DFT results

SrAu2GaSn (I-4m2) by HSE -> theoretical band gap 0.00 eV
Sc2RuCo3 (R-3m) by PBEsol+DMFT -> theoretical band gap 0.00 eV
NaAlAsH (P63mc) by evGW@r2SCAN -> theoretical band gap 3.50 eV
Co2NbSi2 (I4/mmm), +0.8% biaxial strain in the (100) plane by r²SCAN -> theoretical band gap 0.00 eV